First-principles data

DFT (PBEsol) predicts that the (110) surface of Ta3Mo [Imma] (7.9 Å film) has an E_surf of 3.07 J/m².
DFT (PBEsol) gives a Mg2PdAl(0001) slab [No. 194] (12.9 Å film) an E_surf of 0.88 J/m².